Simulation summary

## a free-standing (110) film of 6 cation layers cut from tetragonal (P42/nmc) Hf0.5Zr0.5O2, indexed on a 3.6 × 3.6 × 5.2 Å cell, Hf and Zr in alternate planes, with 1 HF taken up on each face per 26 Å² cell
LDA on r2SCAN+rVV10 geometries results
remark: not checked against measurements; the bare film is only metastable; it may have no barrier to the lower form; only metastable
ΔE_ads per HF vs. the bare slab (exothermic if negative): -2.726 eV